Computed values

1. RbH2Cl8 [C2/m, monoclinic]: r2SCAN+rVV10 heat of formation -0.7 eV/atom
2. UCs2F8 [Imm2, orthorhombic]: r2SCAN shifted to the HSE06 gap+SOC refractive index for 589 nm light polarised parallel to the a-axis 1.64, n_b(589 nm) 1.66, RI at 589 nm (along c) 1.61
3. Ru4FeV3 [R-3m, rhombohedral]: r2SCAN meta-GGA ρλ along the worst axis 15.4 ×10⁻¹⁶ Ω m², degree of spin polarization of the current -76 %
4. Zn2Sn2Sb3P [C2]: r2SCAN+rVV10 distance to the convex hull 21 meV per atom, cohesive energy per atom 2.89 eV/atom, mass density 5.54 g/cc, ΔE_f with SOC -0.107 eV/atom